Relaxed structures from a DFT study of Si on C's site near the interface of nitrided SiO2 on the polar faces of 4H-SiC

They can include metastable forms and reference structures, such as a clean host or a free molecule. Learned potentials proposed many of the starting structures, and made any amorphous part.

A periodic cell (C82H3N13O62Si123, charge +1, net moment 1 μB), relaxed in r2SCAN:
283
Lattice="11.0972 0 0 -0.4268 11.089 0 -0.4669 -0.38 26.8402" pbc="T T T"
Si 5.952 6.35 0.027
O 7.424 6.966 0.053
C 8.014 0.712 0.556
C 2.038 2.05 0.716
C 3.245 7.278 0.66
C 0.249 7.955 0.691
C 10.156 2.941 0.81
N 5.027 1.389 0.941
C 1.263 5.04 0.864
N 5.433 9.628 0.891
N 10.611 11.021 0.917
N 7.148 3.572 0.996
N 4.149 4.212 0.995
N 8.527 8.946 0.958
N 2.485 10.27 0.957
N 9.413 5.808 1.06
Si 9.76 1.153 1.323
Si 8.37 7.204 1.336
Si 4.904 8.007 1.344
Si 2.003 8.59 1.345
Si 10.154 9.375 1.338
Si 7.168 10.056 1.287
Si 1.615 0.351 1.389
Si 6.72 1.878 1.373
Si 3.74 2.546 1.384
Si 0.788 3.325 1.434
Si 2.956 5.485 1.446
Si 4.162 10.801 1.391
Si 8.842 4.138 1.463
Si 5.803 4.612 1.464
Si -0.043 6.241 1.498
C 9.712 1.141 3.223
C 8.001 7.068 3.184
C 5.008 7.789 3.205
C 2.03 8.505 3.235
C 10.187 9.26 3.238
C 7.158 10.045 3.2
C 1.614 0.388 3.273
C 6.736 1.858 3.259
C 3.732 2.586 3.277
C 0.773 3.338 3.299
C 8.865 4.094 3.312
C 5.876 4.825 3.3
C 2.91 5.567 3.301
C -0.062 6.297 3.339
C 4.168 10.747 3.272
Si 6.736 8.312 3.84
Si 6.303 0.147 3.906
Si 3.312 0.876 3.927
Si 0.328 1.611 3.904
Si 8.435 2.357 3.907
Si 5.446 3.078 3.921
Si 2.477 3.829 3.931
Si 10.583 4.569 3.939
Si 7.588 5.339 3.895
Si 4.605 6.065 3.908
Si 1.632 6.798 3.935
Si 9.736 7.55 3.9
Si 3.728 9.032 3.896
Si 0.765 9.753 3.908
Si 8.874 10.498 3.865
C 6.3 0.143 5.795
C 3.315 0.879 5.809
C 0.325 1.613 5.789
C 8.436 2.357 5.791
C 5.455 3.098 5.798
C 2.471 3.841 5.806
C 10.575 4.575 5.809
C 7.581 5.338 5.78
C 4.605 6.07 5.788
C 1.619 6.801 5.813
C 9.707 7.541 5.782
C 6.724 8.284 5.75
C 3.737 9.012 5.788
C 0.76 9.742 5.792
C 8.863 10.487 5.762
Si 1.605 0.378 6.42
Si 9.714 1.117 6.408
Si 6.732 1.865 6.431
Si 3.749 2.607 6.43
Si 0.759 3.341 6.423
Si 8.855 4.094 6.409
Si 5.878 4.832 6.422
Si 2.902 5.569 6.429
Si -0.104 6.31 6.417
Si 8.001 7.055 6.417
Si 5.023 7.789 6.42
Si 2.035 8.519 6.446
Si 10.142 9.264 6.419
Si 7.154 10.001 6.411
Si 4.167 10.738 6.435
C 1.603 0.371 8.292
C 9.708 1.11 8.28
C 6.725 1.868 8.313
C 3.752 2.609 8.3
C 0.754 3.343 8.296
C 8.844 4.097 8.277
C 5.869 4.828 8.307
C 2.899 5.568 8.3
C -0.114 6.316 8.289
C 8 7.05 8.306
C 5.014 7.783 8.307
C 2.027 8.518 8.332
C 10.139 9.264 8.307
C 7.146 9.997 8.301
C 4.159 10.732 8.321
Si -0.1 -0.1 8.946
Si 8.005 0.633 8.942
Si 2.051 2.086 8.902
Si 10.109 2.845 8.876
Si 7.15 3.599 8.943
Si 1.182 5.102 8.899
Si 9.285 5.811 8.938
Si 6.292 6.552 8.948
Si 8.431 8.776 8.945
Si 5.016 1.372 8.952
Si 4.164 4.333 8.956
Si 3.309 7.285 8.966
Si 0.31 8.027 8.962
Si 5.44 9.499 8.955
Si 2.448 10.242 8.97
C 10.097 2.842 10.722
C -0.098 -0.093 10.846
C 8.002 0.636 10.835
C 5.005 1.37 10.841
C 2.056 2.074 10.758
C 7.151 3.603 10.833
C 1.177 5.112 10.757
C 9.283 5.806 10.836
C 6.288 6.55 10.84
C 8.428 8.782 10.835
C 4.16 4.333 10.858
C 3.294 7.276 10.868
C 0.292 8.023 10.866
C 5.428 9.488 10.85
C 2.436 10.235 10.874
Si 0.743 3.341 11.165
Si 9.721 1.149 11.448
Si 6.713 1.877 11.449
Si 8.001 7.052 11.444
Si 1.6 0.399 11.514
Si 3.716 2.606 11.471
Si 8.877 4.07 11.45
Si 5.876 4.827 11.485
Si 2.857 5.545 11.498
Si -0.111 6.281 11.498
Si 4.999 7.756 11.503
Si 1.996 8.501 11.499
Si 10.13 9.285 11.487
Si 7.134 10.002 11.463
Si 4.153 10.729 11.472
C 0.74 3.334 12.888
C 9.734 1.176 13.346
C 6.694 1.887 13.314
C 8.003 7.061 13.306
C 7.121 10.011 13.347
C 3.696 2.614 13.375
C 8.907 4.056 13.371
C 5.908 4.834 13.393
C 2.831 5.507 13.43
C -0.125 6.257 13.449
C 4.975 7.727 13.423
C 1.973 8.489 13.381
C 10.118 9.315 13.394
C 4.145 10.712 13.358
C 1.597 0.419 13.5
Si 6.265 0.161 13.948
Si 0.366 1.844 13.913
Si 8.413 2.362 13.94
Si 2.221 3.74 13.901
Si -0.368 4.388 13.917
Si 7.66 5.335 13.931
Si 3.689 8.985 13.944
Si 3.339 0.889 14.007
Si 5.43 3.129 13.993
Si 9.678 7.587 13.968
Si 6.706 8.267 13.981
Si 8.812 10.558 13.957
Si 4.556 5.966 14.059
Si 1.57 6.735 14.086
Si 0.721 9.746 14.084
C 0.745 3.307 15.209
O 7.915 5.467 15.549
H 6.716 8.263 15.462
O 3.639 0.965 15.629
O 8.393 2.192 15.58
O 3.482 8.94 15.567
O 8.562 10.742 15.593
N 6.308 0.404 15.689
O 4.546 5.677 15.697
N 9.483 7.787 15.678
N 5.384 3.099 15.752
N 0.729 9.428 15.833
N 1.62 6.793 15.863
Si 7.925 0.754 16.204
Si 5.062 1.456 16.283
H 0.732 3.28 16.299
Si 2.127 8.431 16.304
Si 8.952 6.334 16.441
Si 4.999 4.488 16.73
O 10.324 5.45 16.683
Si -0.639 8.783 16.709
Si 0.582 6.252 17.162
O 6.092 5.168 17.727
O 0.009 7.679 17.725
O 7.896 0.863 17.785
O 3.887 3.91 17.805
O 8.187 6.776 17.768
O 2.583 8.388 17.833
O 9.734 9.684 17.842
O 4.893 1.49 17.893
Si 6.83 6.356 18.531
O 1.104 5.637 18.591
Si 3.96 2.558 18.707
O 5.904 7.677 18.7
O 0.215 0.663 18.839
O 2.474 1.966 18.912
Si 9.959 10.472 19.23
Si 7.571 0.373 19.281
O 5.972 10.336 19.331
O 2.003 10.401 19.34
Si 2.419 8.838 19.36
Si 1.677 0.733 19.541
O 8.945 -0.264 19.806
Si 5.479 8.835 19.754
O 7.368 5.822 19.954
Si 0.606 6.369 19.989
O 3.889 8.779 20.023
O 10.063 6.21 20.106
O 1.373 7.82 20.089
O 7.347 1.716 20.151
O 4.605 2.743 20.165
O -0.422 9.818 20.572
Si 8.735 5.512 20.759
O 8.833 3.882 20.89
O 1.406 0.869 21.15
O 6.171 8.445 21.158
O 1.098 5.611 21.339
Si 7.828 2.694 21.359
Si 5.045 2.531 21.692
Si 0.18 10.696 21.816
O 6.436 3.343 21.923
O 5.397 1.011 22.157
O 8.511 6.111 22.24
O 7.607 10.355 22.199
O 8.557 1.813 22.517
Si 6.569 9.171 22.526
O 3.784 2.95 22.602
O 10.509 0.096 22.769
O 1.234 9.923 22.784
Si 1.155 5.701 22.936
Si 8.944 0.317 23.005
O 5.301 9.794 23.304
O 1.626 4.247 23.44
O 2.186 6.837 23.427
Si 7.702 6.571 23.534
O 7.236 8.095 23.488
Si 5.258 0.217 23.56
O -0.202 6.088 23.706
O 6.422 5.597 23.789
O 3.703 0.191 23.932
Si 2.998 3.538 23.863
Si 1.993 10.343 24.153
O 4.478 7.278 24.363
O 4.015 4.621 24.481
O 8.618 0.016 24.585
Si 5.082 5.792 24.647
Si 2.906 7.495 24.689
O 6.125 0.872 24.792
O 8.629 6.543 24.84
O 2.485 9.01 24.909
O 2.573 2.485 25.01
O 1.459 0.081 25.149
Si 10.109 6.039 25.11
O -0.091 2.119 25.22
O 8.249 2.379 25.375
Si 7.593 0.87 25.512
O 9.984 4.459 25.487
Si 1.384 1.608 25.678
Si 9.723 2.902 25.83
O 2.601 6.69 26.101
O -0.261 7.138 26.128
H 0.828 4.676 26.614

A periodic cell (C82H3N13O62Si123, charge -1, net moment 1 μB), relaxed in r2SCAN:
283
Lattice="11.0972 0 0 -0.4268 11.089 0 -0.4669 -0.38 26.8402" pbc="T T T"
O 7.647 6.874 0.021
Si 6.102 6.474 0.105
C 7.999 0.736 0.565
C 2.039 2.045 0.725
C 3.264 7.31 0.712
C 0.266 7.956 0.684
C 10.169 2.901 0.812
C 1.272 5.039 0.877
N 8.453 9.02 0.933
N 5.403 9.685 0.896
N 10.602 10.998 0.923
N 5.017 1.406 0.953
N 7.153 3.556 0.997
N 4.149 4.222 0.986
N 2.471 10.276 0.964
N 9.459 5.68 1.083
Si 9.765 1.129 1.319
Si 4.954 8.004 1.303
Si 2.001 8.571 1.324
Si 10.102 9.322 1.328
Si 7.13 10.082 1.28
Si 1.598 0.337 1.389
Si 6.712 1.893 1.381
Si 3.741 2.568 1.388
Si 0.79 3.326 1.433
Si 5.822 4.652 1.404
Si 2.968 5.509 1.434
Si 8.515 7.212 1.357
Si 4.144 10.815 1.398
Si 8.849 4.095 1.464
Si -0.062 6.244 1.505
C 9.699 1.136 3.229
C 7.982 7.055 3.201
C 4.999 7.806 3.211
C 2.015 8.51 3.236
C 10.168 9.268 3.243
C 7.138 10.049 3.211
C 1.601 0.389 3.279
C 6.723 1.854 3.272
C 3.721 2.591 3.288
C 0.765 3.336 3.304
C 8.853 4.075 3.325
C 5.868 4.82 3.282
C 2.908 5.572 3.303
C 4.149 10.755 3.286
C -0.061 6.292 3.353
Si 9.713 7.545 3.84
Si 6.726 8.297 3.822
Si 6.287 0.144 3.904
Si 3.298 0.88 3.922
Si 0.315 1.608 3.895
Si 8.423 2.35 3.904
Si 5.44 3.092 3.906
Si 2.47 3.839 3.921
Si 10.571 4.571 3.928
Si 7.573 5.342 3.875
Si 4.611 6.076 3.884
Si 1.626 6.801 3.925
Si 3.722 9.025 3.879
Si 0.746 9.751 3.894
Si 8.859 10.491 3.854
C 6.289 0.144 5.805
C 3.304 0.883 5.815
C 0.315 1.613 5.792
C 8.427 2.352 5.8
C 5.448 3.1 5.799
C 2.463 3.844 5.809
C 10.568 4.574 5.811
C 7.575 5.333 5.779
C 4.602 6.071 5.785
C 1.616 6.803 5.816
C 9.705 7.541 5.771
C 6.719 8.286 5.754
C 3.727 9.015 5.79
C 0.752 9.743 5.794
C 8.854 10.486 5.766
Si 1.596 0.377 6.409
Si 9.705 1.113 6.399
Si 6.722 1.865 6.422
Si 3.743 2.61 6.418
Si 0.751 3.343 6.411
Si 8.847 4.093 6.395
Si 5.874 4.835 6.407
Si 2.899 5.574 6.414
Si -0.113 6.316 6.398
Si 8.001 7.056 6.394
Si 5.019 7.791 6.404
Si 2.029 8.522 6.433
Si 10.133 9.256 6.4
Si 7.146 9.999 6.4
Si 4.156 10.737 6.424
C 1.596 0.372 8.293
C 9.702 1.11 8.283
C 6.718 1.869 8.316
C 3.746 2.611 8.301
C 0.749 3.344 8.298
C 8.839 4.097 8.278
C 5.864 4.829 8.307
C 2.895 5.57 8.299
C -0.119 6.317 8.287
C 7.996 7.05 8.304
C 5.009 7.784 8.308
C 2.021 8.519 8.334
C 10.133 9.264 8.307
C 7.14 9.998 8.305
C 4.152 10.733 8.325
Si -0.106 -0.102 8.935
Si 7.998 0.633 8.933
Si 5.009 1.373 8.943
Si 2.046 2.087 8.893
Si 10.104 2.846 8.867
Si 7.144 3.601 8.932
Si 4.16 4.335 8.945
Si 1.177 5.104 8.887
Si 9.28 5.812 8.925
Si 6.288 6.554 8.936
Si 0.304 8.028 8.95
Si 8.425 8.775 8.934
Si 5.434 9.5 8.945
Si 3.304 7.287 8.955
Si 2.442 10.242 8.96
C 10.094 2.843 10.722
C -0.102 -0.092 10.846
C 7.997 0.638 10.836
C 5.001 1.372 10.842
C 2.052 2.075 10.758
C 7.147 3.604 10.834
C 1.174 5.113 10.755
C 9.28 5.807 10.835
C 6.284 6.551 10.84
C 8.424 8.783 10.835
C 4.156 4.335 10.859
C 3.29 7.277 10.868
C 0.288 8.024 10.865
C 5.423 9.489 10.851
C 2.431 10.236 10.875
Si 0.739 3.342 11.156
Si 9.717 1.15 11.439
Si 6.709 1.879 11.442
Si 8.873 4.071 11.44
Si 7.998 7.053 11.436
Si 1.596 0.4 11.504
Si 3.713 2.607 11.463
Si 5.873 4.829 11.477
Si 2.853 5.547 11.489
Si -0.114 6.283 11.488
Si 4.995 7.757 11.495
Si 1.992 8.501 11.491
Si 10.126 9.286 11.477
Si 7.129 10.003 11.455
Si 4.149 10.73 11.465
C 0.738 3.335 12.883
C 9.731 1.177 13.344
C 6.691 1.888 13.314
C 8.001 7.063 13.304
C 7.117 10.013 13.346
C 3.693 2.616 13.376
C 8.904 4.057 13.368
C 5.906 4.836 13.395
C 2.828 5.509 13.431
C -0.126 6.259 13.448
C 4.973 7.728 13.423
C 1.971 8.491 13.38
C 10.116 9.317 13.392
C 4.142 10.714 13.358
C 1.595 0.421 13.5
Si 6.261 0.162 13.944
Si 0.363 1.845 13.907
Si 8.411 2.364 13.934
Si 2.218 3.742 13.895
Si -0.371 4.39 13.909
Si 7.66 5.337 13.927
Si 3.687 8.987 13.938
Si 3.337 0.891 14.005
Si 5.428 3.131 13.989
Si 9.677 7.589 13.961
Si 6.703 8.268 13.976
Si 8.81 10.559 13.951
Si 4.553 5.967 14.056
Si 1.568 6.737 14.083
Si 0.72 9.749 14.077
C 0.741 3.308 15.205
O 7.925 5.467 15.547
H 6.716 8.263 15.457
O 3.637 0.968 15.631
O 8.39 2.193 15.577
O 3.484 8.942 15.565
O 8.56 10.742 15.59
N 6.305 0.406 15.69
O 4.543 5.677 15.698
N 9.491 7.79 15.675
N 5.381 3.101 15.753
N 0.731 9.434 15.83
N 1.62 6.797 15.865
Si 7.923 0.754 16.2
Si 5.059 1.459 16.284
H 0.728 3.283 16.295
Si 2.127 8.437 16.3
Si 8.959 6.338 16.437
Si 5.001 4.49 16.73
O 10.329 5.455 16.695
Si -0.634 8.787 16.705
Si 0.588 6.259 17.169
O 6.1 5.172 17.719
O 0.011 7.687 17.726
O 7.903 0.861 17.781
O 3.897 3.913 17.816
O 8.191 6.789 17.758
O 2.58 8.407 17.829
O 9.747 9.693 17.84
O 4.894 1.495 17.897
Si 6.844 6.354 18.53
O 1.119 5.646 18.595
Si 3.973 2.563 18.727
O 5.915 7.673 18.703
O 0.231 0.665 18.84
O 2.486 1.972 18.933
Si 9.975 10.473 19.235
Si 7.584 0.375 19.281
O 5.985 10.337 19.321
Si 2.427 8.845 19.363
O 2.02 10.411 19.353
Si 1.685 0.739 19.561
O 8.957 -0.268 19.799
Si 5.494 8.836 19.757
O 7.397 5.804 19.935
Si 0.632 6.364 20.01
O 3.902 8.781 20.01
O 7.371 1.724 20.139
O 10.088 6.204 20.116
O 1.384 7.826 20.085
O 4.621 2.753 20.179
O -0.407 9.821 20.573
Si 8.755 5.508 20.768
O 8.866 3.877 20.881
O 1.4 0.872 21.163
O 6.185 8.45 21.154
O 1.148 5.613 21.346
Si 7.857 2.692 21.359
Si 5.075 2.55 21.712
Si 0.186 10.69 21.838
O 6.472 3.36 21.907
O 5.435 1.026 22.15
O 8.503 6.115 22.229
O 7.611 10.354 22.193
O 8.58 1.804 22.504
Si 6.574 9.17 22.535
O 3.84 2.979 22.638
O 10.505 0.075 22.778
O 1.248 9.92 22.787
Si 8.941 0.308 23.025
Si 1.211 5.716 22.956
O 5.302 9.805 23.289
O 2.201 6.884 23.433
O 1.718 4.277 23.454
O 7.24 8.09 23.48
Si 5.272 0.232 23.559
Si 7.719 6.566 23.553
O -0.172 6.053 23.686
O 6.464 5.584 23.834
O 3.707 0.217 23.881
Si 3.07 3.559 23.926
Si 2.022 10.346 24.158
O 4.516 7.251 24.31
O 8.597 0.006 24.59
O 4.102 4.601 24.568
Si 2.966 7.496 24.709
O 6.132 0.884 24.786
Si 5.149 5.808 24.753
O 8.705 6.594 24.798
O 2.563 9.03 24.892
O 2.594 2.478 25.02
O 1.483 0.087 25.138
Si 10.151 6.029 25.11
O -0.073 2.118 25.214
O 8.271 2.37 25.358
Si 7.591 0.877 25.544
O 9.989 4.446 25.452
Si 1.397 1.61 25.697
Si 9.737 2.897 25.845
O 2.682 6.703 26.105
O -0.21 7.115 26.111
H 0.832 4.677 26.626

A periodic cell (C82H3N13O62Si123, charge -4), relaxed in r2SCAN:
283
Lattice="11.0972 0 0 -0.4268 11.089 0 -0.4669 -0.38 26.8402" pbc="T T T"
O 5.433 5.557 0.273
C 7.974 0.685 0.55
N 7.963 5.913 0.635
C 1.953 2.005 0.729
C 3.352 7.287 0.701
C 0.316 7.952 0.678
C 10.098 2.914 0.791
C 1.228 5.061 0.867
N 8.384 8.879 0.869
N 5.382 9.684 0.889
N 10.538 10.948 0.914
N 4.94 1.331 0.969
N 7.011 3.44 0.952
N 2.443 10.249 0.956
N 3.974 4.044 1.116
Si 5.083 7.974 1.242
Si 9.721 1.135 1.307
Si 8.72 4.314 1.338
Si 2.028 8.527 1.315
Si 10.079 9.249 1.315
Si 7.107 10.032 1.264
Si 1.538 0.29 1.372
Si 6.646 1.818 1.378
Si 0.72 3.357 1.42
Si 5.662 4.435 1.386
Si 2.928 5.461 1.425
Si 4.099 10.765 1.417
Si 3.632 2.438 1.463
Si -0.254 6.256 1.523
Si 8.615 7.199 1.562
C 9.669 1.131 3.213
C 5.828 4.794 3.234
C 5.015 7.766 3.18
C 2 8.479 3.23
C 10.131 9.24 3.242
C 7.128 10.02 3.198
C 1.567 0.359 3.268
C 6.686 1.812 3.267
C 3.671 2.516 3.343
C 0.723 3.329 3.291
C 8.792 4.11 3.258
C 2.878 5.549 3.3
C 7.992 7.057 3.335
C 4.124 10.708 3.299
C -0.092 6.288 3.39
Si 6.266 0.109 3.906
Si 0.286 1.595 3.884
Si 8.387 2.365 3.857
Si 5.402 3.053 3.905
Si 2.434 3.813 3.921
Si 10.518 4.571 3.898
Si 7.531 5.324 3.884
Si 4.584 6.045 3.863
Si 1.597 6.771 3.92
Si 9.711 7.527 3.923
Si 6.71 8.28 3.856
Si 3.713 8.975 3.867
Si 0.72 9.72 3.885
Si 8.84 10.481 3.853
Si 3.263 0.82 3.953
C 6.268 0.118 5.804
C 3.276 0.842 5.835
C 0.294 1.593 5.782
C 8.405 2.34 5.773
C 5.421 3.079 5.795
C 2.435 3.821 5.807
C 10.533 4.553 5.798
C 7.541 5.309 5.789
C 4.581 6.046 5.773
C 1.596 6.776 5.818
C 9.691 7.528 5.824
C 6.691 8.272 5.774
C 3.71 8.979 5.783
C 0.727 9.718 5.788
C 8.831 10.469 5.764
Si 1.566 0.351 6.421
Si 9.682 1.1 6.394
Si 6.704 1.847 6.413
Si 3.715 2.584 6.422
Si 0.72 3.325 6.403
Si 8.822 4.074 6.399
Si 5.846 4.813 6.415
Si 2.879 5.548 6.418
Si -0.13 6.288 6.415
Si 7.976 7.036 6.413
Si 4.998 7.762 6.412
Si 2.007 8.494 6.43
Si 10.113 9.245 6.423
Si 7.127 9.979 6.41
Si 4.136 10.703 6.433
C 1.574 0.356 8.301
C 9.685 1.097 8.282
C 6.702 1.854 8.307
C 3.727 2.593 8.303
C 0.73 3.327 8.287
C 8.824 4.079 8.282
C 5.844 4.811 8.312
C 2.88 5.55 8.304
C -0.131 6.293 8.3
C 7.977 7.032 8.318
C 4.993 7.763 8.311
C 2.003 8.501 8.327
C 10.117 9.254 8.321
C 7.127 9.981 8.306
C 4.138 10.709 8.327
Si 7.98 0.617 8.939
Si 4.997 1.355 8.946
Si 2.023 2.077 8.904
Si 10.094 2.833 8.88
Si 7.129 3.585 8.939
Si 1.163 5.079 8.908
Si 9.267 5.795 8.939
Si 6.271 6.535 8.948
Si 8.41 8.761 8.946
Si -0.123 -0.112 8.955
Si 4.144 4.317 8.959
Si 3.288 7.272 8.964
Si 0.291 8.013 8.96
Si 5.421 9.482 8.957
Si 2.425 10.221 8.967
C 10.095 2.837 10.733
C 7.985 0.622 10.831
C 4.997 1.362 10.836
C 2.037 2.075 10.765
C 7.137 3.595 10.833
C 1.165 5.094 10.776
C 9.274 5.795 10.845
C 6.276 6.542 10.849
C 8.413 8.775 10.845
C -0.109 -0.095 10.862
C 4.148 4.321 10.87
C 3.284 7.266 10.865
C 0.282 8.019 10.865
C 5.415 9.481 10.859
C 2.421 10.217 10.868
Si 0.732 3.329 11.206
Si 6.707 1.866 11.446
Si 7.996 7.042 11.447
Si 1.611 0.401 11.526
Si 9.697 1.153 11.455
Si 3.695 2.583 11.482
Si 8.868 4.05 11.457
Si 5.866 4.815 11.482
Si 2.839 5.539 11.507
Si -0.111 6.273 11.504
Si 4.982 7.75 11.497
Si 1.988 8.487 11.496
Si 10.122 9.276 11.486
Si 7.119 9.997 11.461
Si 4.13 10.724 11.473
C 0.734 3.303 12.938
C 9.713 1.169 13.345
C 6.674 1.877 13.32
C 8 7.054 13.32
C 3.686 2.607 13.386
C 8.901 4.048 13.379
C 5.906 4.823 13.406
C 2.828 5.5 13.437
C 4.973 7.712 13.424
C 1.966 8.486 13.393
C 10.116 9.309 13.406
C 7.119 10.004 13.357
C 4.144 10.699 13.367
C 1.602 0.414 13.497
C -0.124 6.244 13.454
Si 6.251 0.15 13.947
Si 8.402 2.353 13.904
Si 2.226 3.732 13.95
Si -0.376 4.375 13.937
Si 7.663 5.323 13.933
Si 9.688 7.575 13.947
Si 3.691 8.977 13.925
Si 3.336 0.882 13.98
Si 0.347 1.793 13.989
Si 5.411 3.118 13.989
Si 6.7 8.259 13.976
Si 8.818 10.558 13.965
Si 4.551 5.959 14.053
Si 1.571 6.727 14.065
Si 0.717 9.762 14.081
C 0.736 3.289 15.258
H 6.711 8.248 15.461
O 3.624 0.959 15.634
O 8.371 2.197 15.562
O 7.938 5.449 15.566
O 3.509 8.918 15.563
O 8.531 10.73 15.611
N 6.293 0.401 15.706
O 4.57 5.702 15.716
N 9.532 7.762 15.681
N 5.378 3.102 15.768
N 0.758 9.429 15.845
N 1.635 6.787 15.874
Si 7.911 0.766 16.186
Si 5.043 1.457 16.275
Si 2.148 8.427 16.287
H 0.72 3.274 16.35
Si 8.987 6.32 16.433
Si 5.008 4.499 16.724
Si -0.599 8.766 16.699
O 10.342 5.446 16.784
Si 0.621 6.255 17.177
O 6.101 5.184 17.744
O 8.204 6.801 17.745
O 0.055 7.688 17.747
O 7.912 0.907 17.775
O 3.916 3.938 17.841
O 2.616 8.433 17.827
O 9.763 9.669 17.838
O 4.887 1.503 17.905
Si 6.862 6.375 18.513
O 1.208 5.664 18.605
Si 3.993 2.586 18.734
O 5.95 7.708 18.704
O 0.275 0.653 18.81
O 2.502 2.005 18.966
Si 10.007 10.471 19.206
Si 7.628 0.424 19.272
O 6.026 10.383 19.334
Si 2.476 8.87 19.353
O 2.069 10.437 19.382
Si 1.71 0.753 19.558
Si 5.54 8.877 19.749
O 9.002 -0.229 19.775
O 7.431 5.853 19.933
O 10.152 6.229 20.017
Si 0.695 6.39 19.998
O 3.951 8.816 20.01
O 7.443 1.777 20.138
O 1.451 7.848 20.1
O 4.634 2.783 20.199
O -0.387 9.826 20.56
Si 8.825 5.586 20.711
O 8.91 3.961 20.887
O 6.242 8.5 21.15
O 1.385 0.896 21.153
Si 7.912 2.761 21.35
O 1.139 5.662 21.38
Si 5.119 2.597 21.726
Si 0.187 10.705 21.826
O 6.52 3.405 21.894
O 5.48 1.066 22.138
O 8.694 6.313 22.135
O 7.561 10.541 22.114
O 8.666 1.91 22.503
Si 6.629 9.287 22.495
O 3.938 3.033 22.713
O 10.495 0.078 22.758
O 1.249 9.951 22.784
Si 8.946 0.392 23.011
Si 1.238 5.779 22.993
O 5.337 9.843 23.271
O 6.462 5.857 23.416
Si 7.821 6.731 23.409
O 2.146 7.021 23.446
O 7.462 8.296 23.415
Si 5.292 0.269 23.544
O 1.895 4.411 23.498
O -0.173 5.974 23.728
O 3.721 0.259 23.818
Si 3.232 3.689 24.014
Si 2.028 10.413 24.146
O 4.509 7.379 24.296
O 4.334 4.74 24.544
O 8.579 0.026 24.552
Si 5.358 6.017 24.603
Si 2.961 7.571 24.728
O 6.128 0.91 24.782
O 8.645 6.585 24.765
O 2.565 9.114 24.909
O 1.5 0.22 25.067
O 2.672 2.607 25.084
Si 10.113 6.043 25.135
O -0.024 2.271 25.186
O 8.275 2.365 25.32
Si 7.587 0.883 25.555
O 9.848 4.502 25.553
Si 1.43 1.719 25.707
Si 9.722 2.914 25.865
O 2.685 6.74 26.084
O -0.247 7.146 26.085
H 0.782 4.708 26.616
Si 6.116 6.261 26.779
